Crystal  Symmetry  Case  Theory  Remark  Result
amorphous HfO2 (6.7 F nm⁻²)  -  ligand transfer F* + HCl → Cl* + HF, which hands Cl to a top Hf atom (originally bonded to 5 F and 1 O), 1.19 nm² surface cell  transition-state theory on rev-vdW-DF2//r²SCAN+rVV10  r2SCAN+rVV10 missed its lab check on barriers; a lower path may exist; one patch of a glass that a learned potential made; the barrier may be largely the molecule's release from another site; the products lie above the transition state; the surface is metastable, as it has a lower form  log10 of the rate of crossing the barrier in s⁻¹ (from the gas at 1 Torr, per free site, 150 °C) 1.8; log10 of the rate of crossing the barrier in s⁻¹ (from the gas at 1 Torr, per free site, 250 °C) 1.9; log10 of the rate of crossing the barrier in s⁻¹ (from the gas at 1 Torr, per free site, 350 °C) 2.0
Ru (0001), bare  -  reaction HfCp(NMe2)3 → Hf(C5H5)(NMe2)2* + NMe2* (HfCp(NMe2)3 = (cyclopentadienyl)tris(dimethylamido)hafnium) at a full inhibitor layer of acetylacetone (enol) (bound by Hacac → C5H7O2* + ½ H2; 2.5 per nm²), 1.57 nm² slab cell, gas phase at 10 Pa  transition-state theory on r²SCAN+rVV10  not checked against measurements; an unconfirmed saddle; the inhibitors move aside, over an unknown barrier; with estimated vibrations  log10 of the prefactor of the reaction from the adsorbed state in s⁻¹ (250 °C) 8.4; log10 of the rate constant of the reaction from the adsorbed state in s⁻¹ (250 °C) -15.9
rutile magnesium fluoride  -  Al_{Mg} defect  DD-RSH-CAM  a lower state may be missing; the host's gap may be too wide; this method missed its lab check  transition level above valence band (+1/-1) 12.66 eV; transition level below conduction band (+1/-1) 1.54 eV
2×2 Ga adatom structure of clean GaN(000-1)  -  reaction In(CH3)3(g) → In(CH3)2* + CH3* (dissociative adsorption; In(CH3)2 goes to the N rest atom and CH3 to the Ga adatom) at an adatom and the nearest rest atom (bare Ga and bare N), 1.05 nm² surface cell  r²SCAN+rVV10  -  length of the new In-N bond in the product 2.12 Å; length of the new C-Ga bond in the product 1.95 Å
InSb (indium antimonide)  F-43m  Cd_In at the (111) intrinsic stacking fault, charge state -1  r²SCAN (VASP)  not checked against measurements; uncertain by about 0.005 eV from the potential step across the fault  segregation energy (on the site nearest the fault plane, negative if bound, from the side of the polar fault on which the guest's energy is lower) 0.012 eV; segregation energy (on the lowest site near the fault, negative if bound, from the side of the polar fault on which the guest's energy is lower) -0.001 eV
H2O on clean Cu(100)  -  0.99 intact molecules per nm²  r²SCAN+rVV10  -  net Bader charge on the adsorbate 0.01 e; work function change on adsorption -0.45 eV
single Sn atom on freestanding pristine monolayer 1H-MoSe2  -  -  r²SCAN+rVV10  not checked against measurements; assumes that the spin changes freely  barrier to pass through the sheet from where it lands 4.24 eV
FeB-type titanium monoboride  -  -  RPBE  not checked against measurements  ballistic conductance per area (across the (111) plane) 0.839 ×10¹⁵ S/m²; ballistic conductance per area (mean over all planes) 0.705 ×10¹⁵ S/m²
gaseous InClI⁺  -  singlet, cation of: chloroiodoindium  ωB97X-D3(BJ)  -  zero-point energy 0.054 eV
the gas-phase dissociative ionization e⁻ + VEtCl3 → VEtCl2 + Cl⁺ + 2 e⁻  -  -  r²SCAN-D4//ωB97X-D3(BJ)  not checked against measurements  thermochemical threshold energy at 0 K 16.71 eV
wurtzite ZnO  P63mc  interstitial Mg, in the lowest form on its migration path  PBEsol  a rival form or path lies close; not checked against measurements  relaxation volume (charge +2, Fermi level at the valence band top) 12.4 Å³; relaxation volume (charge +2, Fermi level at the conduction band bottom) 15.5 Å³
beta-silicon carbide  -  Ta_{Si} defect, N_defect = 1e20 cm^-3, charge state +1, free-carrier scattering omitted  PBEsol (partly with r²SCAN force constants) + T-matrix and Boltzmann transport  the same calculation in r2SCAN missed its lab check on dopants that give free carriers; the defect's scattering is probably a little low; from a small supercell, whose images affect the defect strongly  mean phonon-defect scattering rate (2 THz) 4.6 ns⁻¹; mean phonon-defect scattering rate (3 THz) 93 ns⁻¹; mean phonon-defect scattering rate (4 THz) 750 ns⁻¹; mean phonon-defect scattering rate (6 THz) 100 ns⁻¹; mean phonon-defect scattering rate (8 THz) 90 ns⁻¹; mean phonon-defect scattering rate (12 THz) 79 ns⁻¹